Computed values

LAK on r2SCAN geometries run on amorphous InGaZnO4 of low density (5.24 g/cm³), O atom (bonded to 1 In and 2 Ga; 3.97 Å from the defect) at an O vacancy holding one H (charge -1; as H on metal; the missing O was bonded to 1 In and 2 Zn; nearest metals Zn at 1.9 Å, In at 2.4 Å, Zn at 2.8 Å, Ga at 3.2 Å and Ga at 3.4 Å) (remark: such values missed their lab check; a learned potential made the glass; metals trap two of the electrons, and in HSE06 such forms are almost never as stable as charge +1) finished: ¹⁷O quadrupolar coupling constant C_Q = 4.91 MHz
r2SCAN with semicore states run on amorphous ternary oxide containing gallium and zinc in a mole ratio of 1 to 5, O atom (bonded to 2 Ga and 1 Zn at 1.78 to 2.00 Å), defect-free quenched configuration #1 (remark: such values missed their lab check; a learned potential made the glass) finished: ¹⁷O quadrupolar coupling constant C_Q = 5.13 MHz
LAK on r2SCAN geometries run on amorphous InGaZnO_x (In/Ga/Zn molar ratio 2/1/2), O atom (neighbours In at 2.03 Å (which has 4 O), In at 2.12 Å (5 O), In at 2.25 Å (5 O), In at 2.30 Å (6 O); 1.85 Å from the defect) at an O vacancy (charge +2; the missing O was bonded to 2 In and 1 Zn; nearest metals In at 2.3 Å, In at 2.4 Å, Zn at 2.8 Å, In at 2.8 Å and In at 3.1 Å) (remark: such values missed their lab check; a learned potential made the glass) finished: ¹⁷O quadrupolar coupling constant C_Q = -1.47 MHz, quadrupolar asymmetry parameter η_Q = 0.39
r2SCAN meta-GGA run on amorphous InGaZnO_x (In/Ga/Zn molar ratio 5/1/3), O atom (bonded to 4 In; 3.28 Å from the defect) at interstitial H (charge -1; as a hydroxyl; nearest metals Zn at 2.6 Å, In at 2.8 Å, In at 2.9 Å, In at 3.1 Å and In at 3.1 Å) (remark: such values missed their lab check; a learned potential made the glass; metals trap two of the electrons, and in HSE06 such forms are almost never as stable as charge +1; includes a lasting rearrangement of the glass) finished: ¹⁷O quadrupolar coupling constant C_Q = 2.02 MHz, quadrupolar asymmetry parameter η_Q = 0.86
LAK on r2SCAN geometries run on amorphous In-Ga oxide (In:Ga = 1:1), O atom (bonded to 2 In and 1 Ga at 1.89 to 2.19 Å), defect-free, quenched sample 1 (remark: such values missed their lab check; a learned potential made the glass) finished: ¹⁷O quadrupolar coupling constant C_Q = 4.60 MHz
r2SCAN meta-GGA run on amorphous InGaZnO_x (In/Ga/Zn molar ratio 2/1/1), O atom (bonded to 2 In and 2 Ga; 2.49 Å from the defect) at an O vacancy holding one H (charge -1; as H on metal; the missing O was bonded to 2 Ga and 1 Zn; nearest metals Ga at 1.7 Å, Ga at 1.9 Å, Zn at 2.4 Å, Ga at 2.6 Å and Ga at 3.7 Å) (remark: such values missed their lab check; a learned potential made the glass; the structure isn't a minimum in HSE06; metals trap two of the electrons, and in HSE06 such forms are almost never as stable as charge +1) finished: ¹⁷O quadrupolar coupling constant C_Q = 1.89 MHz, quadrupolar asymmetry parameter η_Q = 0.78
LAK on r2SCAN geometries run on amorphous In-Ga-Zn oxide (In:Ga:Zn = 1:3:6), O atom (bonded to 2 In, 1 Ga and 1 Zn; 3.23 Å from the defect) at an O vacancy (charge +2; the missing O was bonded to 1 In and 2 Zn; nearest metals In at 2.1 Å, Zn at 2.3 Å, Zn at 3.0 Å, Ga at 3.3 Å and Zn at 3.4 Å) (remark: such values missed their lab check; a learned potential made the glass) finished: ¹⁷O quadrupolar coupling constant C_Q = -3.64 MHz
LAK on r2SCAN geometries run on amorphous Ga2O3 (a-Ga2O3), O atom (bonded to 2 Ga; 3.03 Å from the defect) at an O vacancy holding two H (charge +2; as one H on metal and a hydroxyl; the missing O was bonded to 4 Ga; nearest metals Ga at 1.8 Å, Ga at 2.1 Å, Ga at 2.2 Å, Ga at 2.4 Å and Ga at 3.3 Å) (remark: such values missed their lab check; a learned potential made the glass) finished: ¹⁷O quadrupolar coupling constant C_Q = -5.17 MHz
HSE06 on r2SCAN geometries run on amorphous InGaZnO_x (In/Ga/Zn molar ratio 1/1/4), O atom (bonded to 1 In, 1 Ga and 1 Zn; 1.87 Å from the defect) at an O vacancy holding two H (charge +2; as one H on metal and a hydroxyl; the missing O was bonded to 2 Ga and 1 Zn; nearest metals Ga at 1.8 Å, Zn at 1.9 Å, Ga at 2.0 Å, Ga at 3.2 Å and Ga at 3.4 Å) (remark: such values missed their lab check; a learned potential made the glass) finished: ¹⁷O quadrupolar coupling constant C_Q = 5.48 MHz
LAK on r2SCAN geometries run on amorphous InGaZnO_x (In/Ga/Zn molar ratio 1/2/1), O atom (bonded to 2 Ga and 1 Zn; 3.45 Å from the defect) at interstitial H (charge -1; as H on metal; nearest metals In at 1.8 Å, Ga at 2.2 Å, Ga at 2.7 Å, Zn at 3.1 Å and In at 3.1 Å) (remark: such values missed their lab check; a learned potential made the glass; usually not the lowest form at this charge) finished: ¹⁷O quadrupolar coupling constant C_Q = 4.90 MHz
LAK on r2SCAN geometries run on amorphous InGaZnO_x (In/Ga/Zn molar ratio 2/2/1), O atom (bonded to 2 In and 1 Ga at 1.79 to 2.12 Å), defect-free quenched configuration #4 (remark: such values missed their lab check; a learned potential made the glass) finished: ¹⁷O quadrupolar coupling constant C_Q = 5.25 MHz
r2SCAN with semicore states run on amorphous InGaZnO_x (In/Ga/Zn molar ratio 5/1/6), O atom (bonded to 3 In at 2.10 to 2.17 Å), defect-free quenched configuration #4 (remark: such values missed their lab check; a learned potential made the glass) finished: ¹⁷O quadrupolar coupling constant C_Q = 3.47 MHz
r2SCAN meta-GGA run on amorphous InGaZnO_x (In/Ga/Zn molar ratio 4/1/1), O atom (bonded to 3 In; 1.87 Å from the defect) at interstitial H (charge -1; as a hydroxyl; nearest metals Ga at 2.3 Å, In at 2.4 Å, In at 2.6 Å, Zn at 2.7 Å and In at 2.7 Å) (remark: such values missed their lab check; a learned potential made the glass; metals trap two of the electrons, and in HSE06 such forms are almost never as stable as charge +1) finished: ¹⁷O quadrupolar coupling constant C_Q = 3.57 MHz, quadrupolar asymmetry parameter η_Q = 0.72
LAK on r2SCAN geometries run on amorphous ternary oxide containing indium and zinc in a mole ratio of 1 to 1, O atom (bonded to 4 In and 1 Zn at 2.00 to 2.62 Å), defect-free quenched configuration #3 (remark: such values missed their lab check; a learned potential made the glass) finished: ¹⁷O quadrupolar coupling constant C_Q = 3.22 MHz
HSE06 on r2SCAN geometries run on amorphous InGaZnO_x (In/Ga/Zn molar ratio 1/3/2), O atom (bonded to 1 In and 3 Ga; to 3 Ga without the defect; 2.40 Å from the defect) at an O vacancy holding two H (charge +2; as one H on metal and a hydroxyl; the missing O was bonded to 2 In and 1 Ga; nearest metals Ga at 1.9 Å, In at 2.1 Å, In at 2.2 Å, Ga at 3.2 Å and Ga at 3.2 Å) (remark: such values missed their lab check; a learned potential made the glass) finished: ¹⁷O quadrupolar coupling constant C_Q = 3.70 MHz
r2SCAN meta-GGA run on amorphous In-Ga-Zn oxide (In:Ga:Zn = 1:1:2), O atom (bonded to 1 Ga and 3 Zn at 1.87 to 2.13 Å), defect-free, quenched sample 5 (remark: such values missed their lab check; a learned potential made the glass) finished: ¹⁷O quadrupolar coupling constant C_Q = 3.51 MHz, quadrupolar asymmetry parameter η_Q = 0.85
LAK on r2SCAN geometries run on amorphous ternary oxide containing indium and gallium in a mole ratio of 3 to 1, O atom (bonded to 2 In and 2 Ga; 2.90 Å from the defect) at an O vacancy holding one H (charge +1; as H on metal; the missing O was bonded to 2 In and 1 Ga; nearest metals Ga at 1.8 Å, In at 2.6 Å, In at 2.6 Å, Ga at 2.9 Å and In at 3.6 Å) (remark: such values missed their lab check; a learned potential made the glass) finished: ¹⁷O quadrupolar coupling constant C_Q = -2.95 MHz
r2SCAN meta-GGA run on amorphous In2O3, O atom (bonded to 3 In; 3.05 Å from the defect) at an O vacancy (charge 0; the missing O was bonded to 3 In; nearest metals In at 1.7 Å, In at 2.0 Å, In at 2.6 Å, In at 3.8 Å and In at 3.8 Å) (remark: such values missed their lab check; a learned potential made the glass; it may ionize in a larger cell) finished: ¹⁷O quadrupolar coupling constant C_Q = 5.85 MHz, quadrupolar asymmetry parameter η_Q = 0.43